First-principles data

- Ag2In in I4_1/amd: r2SCAN electronic density of states near the Fermi level (within about 0.4 eV) 0.285 states/eV per atom
- BN4PSi in R3, v_N^{×} (3-fold site), 56-atom supercell: HSE06 (remark: doubtful: the result may have an error that comes from the set-up or the analysis) average outward relaxation of the first-neighbor shell around the defect -0.043 Å
- C4Si2TiW in P3m1, (11-20) surface plane, d_slab = 7.9 Å: N12 workfunction 4.0 eV
- rhombohedral bismuth telluride, nanosheet, layer count 1: HSE06 ionization potential 5.8 eV [measured: Bi2Te3 (R-3m): ionisation energy = 5.3 eV (photoemission threshold)]